Simulation summary

| Compound | Symmetry | Method | Remark | Formation energy [eV per atom] |
|---|---|---|---|---|
| Pb2ZrHfO6 (lead zirconium hafnium oxide) | R3m, rhombohedral | SevenNet-l3i5 (machine-learned potential) | - | -2.50 |
| rutile TaO2 | P42/mnm | DFT-r2SCAN | doubtful: it includes the strain energy of another functional's geometry | -2.83 |